Task: estimate the r2SCAN result for Ge on As's site in zinc-blende AlAs (space group F-43m) (charge +1, 2 unpaired electrons) (remark: rough, as its electronic state depends on the k-points).
Answer: Ge displacement from the ideal lattice site 0.06 Å